Computed values

r2SCAN+rVV10 run on OH/NH-covered β-Si3N4(0001), with 6.0 OH nm⁻² and 6.0 NH nm⁻², reaction N-H* + Mo(NMe2)4 → N-Mo(NMe2)3* + HNMe2 (Mo(NMe2)4 = tetrakis(dimethylamido)molybdenum), 1.50 nm² of surface per supercell (remark: an unconfirmed saddle; its electronic state is in doubt; the slab has a lower form) finished: Bader charge of the reacting H atom at the transition state = 0.39 e, Bader charge of the reacting Mo atom at the transition state = 1.83 e
B2GP-PLYP-D3(BJ)//ωB97X-D3(BJ) run on bond scission in a free Nb(NH2)5 molecule to form Nb(NH2)4 and NH2 (remark: not checked against measurements) finished: bond dissociation energy at 0 K = 2.84 eV
rev-vdW-DF2 run on tantalum cluster (n = 5) on a monolayer MoS2 support, no reaction with the surface (remark: the same calculation in r2SCAN+rVV10 missed its lab check; rests on an intact structure that is metastable against reacting with the surface) finished: energy of the heaped or upright form less the flat-lying form = -1.73 eV
rev-vdW-DF2 run on parallel-stacked 4-layer WSe2 with an AbA BcB AbA BcB sequence, notation starts at the bottom, capitals mark anions, subject to a perpendicular field D/ε0, positive when directed upward, structure kept fixed (remark: not checked against measurements) finished: out-of-plane electronic polarizability per area over ε0 (slope of the potential step against the field) = 22.69 Å
r2SCAN-D4//ωB97X-D3(BJ) run on gas-phase dissociation Zr(OMe)3(SMe) → Zr(OMe)2(SMe) + OCH3 (remark: not checked against measurements) finished: bond dissociation energy at 0 K = 4.69 eV
ωB97M-V//ωB97X-D3(BJ) run on gas-phase electron-impact dissociative ionization SiF3(NH2) + e⁻ → NH2⁺ + SiF3 + 2e⁻ (remark: not checked against measurements) finished: thermochemical threshold energy at 0 K = 16.26 eV
B3LYP-D4/C-PCM run on intermediate in the aqueous cleavage of the Si-H bond of Si(AsH2)(SiH3)(OH)-H (a cluster model of silicon with arsenic) by HF, 3 further explicit waters, etchant at 1 mol/L, associative path; at this point: adduct finished: Si-H distance (bond to the leaving group) = 1.488 Å, Si-F distance (new bond) = 1.779 Å, angle between the new bond and the bond to the leaving group = 90 degrees
r²SCAN run on C atom occupying a grain-boundary interstice in hcp Ru, asymmetric 86° boundary, (8 -9 1 5)/(4 -3 -1 -15), rank 35 among 84 sites, lowest MLIP energy first, solute density 0.97 nm⁻² finished: shortest C-Ru distance = 1.97 Å, Bader charge of the C solute = -0.87 e, Voronoi volume of the C solute = 8.5 Å³
HSE06 run on Si dangling bond (backed by two Si and one O) near the interface of SiO2 on Si(001) under 1.5% biaxial tension, z = 0.8 Å into Si, with z = 0 at interface 2 (remark: one site in one model; one charge is only metastable; this method failed its lab check) finished: transition level above valence band of Si (0/-1) = 1.23 eV, transition level below conduction band of Si (0/-1) = -0.35 eV, transition level above valence band of amorphous SiO2 (0/-1) = 5.51 eV, transition level below conduction band of amorphous SiO2 (0/-1) = 1.96 eV
r2SCAN+rVV10//rev-vdW-DF2 run on reaction Ta(CH3)3Cl2(g) + 6 SiH3Cl(g) → TaSi2(s) + 3 SiH2Cl2(g) + SiCl2(g) + 9/2 H2(g) + 3 CH4(g) (remark: this method missed its lab check, putting depositions too far uphill) finished: electronic reaction energy = -2.75 eV, reaction free energy with each gas at 1 bar (200 °C) = -4.84 eV, reaction free energy with each gas at 1 bar (300 °C) = -5.28 eV, reaction free energy with each gas at 1 bar (400 °C) = -5.72 eV
HSE06 run on Cl on Se's site in free-standing monolayer SnSe (puckered) (remark: a carrier spreads over the cell; such sites, shapes and spins missed their lab check) finished: net spin moment (charge 0) = 1 μB, distance from the Cl atom to its nearest neighbour, Sn (charge 0) = 2.58 Å, Bader charge of the Cl atom (charge 0) = -0.72 e
r2SCAN+rVV10 run on wurtzite GaN with Er on 25% of the cation sites, stress-free, one quasi-random Ga36Er12N48 cell, uniform polarization reversal through the layered hexagonal structure (remark: not checked against measurements) finished: switching barrier = 309.4 meV per formula unit, energy of the reversed state relative to the start, with the dopants left in place = 8.5 meV per formula unit, spontaneous polarization (half the charge switched along c) = 114.8 μC/cm²
HSE06 run on SrSnP [P4/nmm, #129], DFT-r2SCAN optimised crystal structure (remark: without dispersion, so weakly bound layers or chains may lie too far apart) finished: ballistic conductance per area (across the (001) plane) = 0.132 ×10¹⁵ S/m², ballistic conductance per area (across the (100) plane) = 0.354 ×10¹⁵ S/m², ballistic conductance per area (across the (110) plane) = 0.335 ×10¹⁵ S/m², ballistic conductance per area (across the (101) plane) = 0.322 ×10¹⁵ S/m², ballistic conductance per area (across the (111) plane) = 0.320 ×10¹⁵ S/m²
rev-vdW-DF2 run on *Al(CH3CH(CH2)CH3)3Cl + *RuCl(CO)3 → *Al(CH3CH(CH2)CH3)2Cl + *Ru(CH3CH(CH2)CH3)Cl(CO)3 over RuAl(100) (Al-terminated) (remark: this method missed its lab check; a much lower path may exist) finished: activation barrier from the separately adsorbed reactants = 1.99 eV
rev-vdW-DF2 run on interstitial O in the subsurface of Al/Rh-terminated RhAl(110), O coverage 10.6 atoms/nm² (8 per cell), most weakly bound atom at its most stable site 2.15–4.3 Å below the surface, the rest staying adsorbed (remark: the layer reconstructs the surface, and other reconstructions may be lower; a whole plane shifted sideways, so it may depend on the slab's size) finished: largest displacement of a host atom (in the cell, from all its O atoms together) = 1.57 Å, strain energy of the host lattice (in the cell, from all its O atoms together) = 8.02 eV
harmonic transition-state theory on rev-vdW-DF2 run on Mo(NH)F6* dissociation to MoF6* + NH* on β-Mo2N(001) (Mo/N termination) (remark: this method missed its lab check on barriers) finished: log10 of the forward rate constant in s⁻¹ (200 °C) = 8.1, log10 of the forward rate constant in s⁻¹ (300 °C) = 8.7, log10 of the forward rate constant in s⁻¹ (400 °C) = 9.2, log10 of the backward rate constant in s⁻¹ (300 °C, per site at unit coverages) = -1.1